DFT results

Task: estimate the r²SCAN+rVV10 result for one H2O molecule on free-standing monolayer h-BN with a ten-atom hole (two fused rings) whose 8 rim atoms each carry one H (relaxed defect has out-of-plane asymmetry, one face labeled upper, at the transition state for passing through it) (remark: the molecule can also react with the sheet).
Answer: harmonic wavenumber of the guest with the sheet held still (7th highest mode) 140 cm-1 and harmonic wavenumber of the guest with the sheet held still (8th highest mode) 112 cm-1